Calculated properties

PET-OMat-S (machine-learned potential) gives VAsSiO in Pmma a lowest zone-center optical phonon frequency (negative if imaginary) of -47.97 1/cm. SevenNet-l3i5 (machine-learned potential) predicts that UNi6Ge6 in P6/mmm has a lowest zone-center optical phonon frequency (negative if imaginary) of -56.65 1/cm. DFT (r2SCAN) gives tetragonal Cu3Li4 in #139 a lowest zone-center optical phonon frequency (negative if imaginary) of 29.30 1/cm. DFT (PBEsol) predicts that trigonal PbBa2S3 in #164 has a lowest zone-center optical phonon frequency (negative if imaginary) of 37.91 1/cm, a mean electronic dielectric constant ε_∞ of 6.671 and a mean long-wavelength refractive index of 2.583. MACE-MPA-0 (machine-learned potential) gives monoclinic NbIn2Br6 in #12 a lowest zone-center optical phonon frequency (negative if imaginary) of -25.92 1/cm. HISS gives Co4ZnIn3 in P4/mmm a lowest zone-center optical phonon frequency (negative if imaginary) of 86.39 1/cm. EAM (force field) predicts that rhombohedral Ni2PdCo5 in #160 has a lowest zone-center optical phonon frequency (negative if imaginary) of 46.58 1/cm. SevenNet-0 (machine-learned potential) predicts that rhombohedral Cu4AgCo2Ru in #166 has a lowest zone-center optical phonon frequency (negative if imaginary) of 57.36 1/cm.